1. ordered Ga0.5Sc0.5N [P-3m1]: rev-vdW-DF2 E_form -1.09 eV atom⁻¹